Simulation summary

Task: estimate the DFT (PBEsol) result for Hf2Mo3C5 (R-3m).
Answer: a-axis lattice constant 3.119 Å, c-axis length 38.70 Å, mass density 10.77 g cm⁻³, mean nearest-neighbour (NN) spacing 2.197 Å, minimum first-shell coordination distance d_min of C 2.174 Å and longest C–X distance (X = first-shell neighbor) 2.259 Å